Calculated properties

## HfSSe (space group C2/m), at 1.5 GPa
r2SCAN+D3(BJ) results
volume per atom: 23 Å^3/atom

## orthorhombic Ge2LaMn2N (space group Cmmm)
r2SCAN meta-GGA results
magnetic moment: 0.0 μB per atom

## PbCu2SiTe4 (space group I222)
r2SCAN meta-GGA results
E_form: -0.1 eV atom⁻¹

## orthorhombic FeTi5 (space group Cmmm)
DFT-LDA results
remark: doubtful: it includes the strain energy of another functional's geometry
E_form: -0.1 eV atom⁻¹